First-principles data

| crystal | system | functional | remark | magnitude of the change in the vacuum-level step ΔE_vac due to doping [eV] |
|---|---|---|---|---|
| vacuum-separated ZrO2 (-111) slab containing 6 cation layers and constructed from the monoclinic structure (space group P21/c) | with 2 H2O taken up on each face, doped with 1 Si for Zr per 44 Å² cell, dopants in the middle layers | r2SCAN on r2SCAN+rVV10 geometries | not checked against measurements; sensitive to the arrangement of H | 0.46 |